DFT results

amorphous InGaZnO4 of low density (4.75 g/cm³), In atom (bonded to 5 O at 2.05 to 2.29 Å), defect-free, quenched sample 6
functional: r²SCAN with semicore states
remark: such values missed their lab check, which had only other elements; a learned potential made the glass
indium-115 quadrupolar coupling C_Q: 287 MHz